Simulation summary

Ti adatom on Si/Ti-terminated C54 TiSi2(100), ideal cut, with a the shortest axis and c the longest by GGA-PBEsol (remark: not checked against measurements; may depend on the cell's size; may not be converged with the cell's size; uses lower magnetic states in which it wasn't relaxed; this ideal face wouldn't be stable in equilibrium) → effective formation energy (against the bulk, stoichiometric crystal at 300 °C) 0.16 eV
α-Al2O3 (R-3c, no. 167), Al-site vacancy complexed with a Ga atom occupying an Al lattice site, charge -1, spin 1, about C1 symmetry, nucleus: O with 4 Al at 1.86 to 2.04 Å, 9.21 Å from the atom with the most spin by r²SCAN on HSE06 geometries → quadrupole coupling eQVzz/h of ¹⁷O -0.90 MHz, net spin on the atom (in its Voronoi cell) 0.130 electrons